Computed values

strontium aluminum titanium oxide SrAl2TiO6 (Imm2, no. 44), -1% biaxial strain in the (010) plane by rigid-ion Morse (force field) → average volume per atom 10.3 Å³/atom
ordered Si0.5Ge0.5 (Pmma, no. 51), +2.4% biaxial strain in the (100) plane, other dimensions held by MACE-MPA-0 (machine-learned potential) → E_strained − E_unstrained 13.65 meV/atom, average in-plane stress (tensile positive) 3.941 GPa
ordered WS0.5Se1.5 (P3m1, no. 156) by PBE0@PBE → theoretical bandgap energy 1.87 eV
BaCaTi2O6 (Imm2), -1% biaxial strain in the (001) plane by PBEsol (remark: doubtful) → reciprocal of the direction-averaged inverse hole effective mass 1.464 m0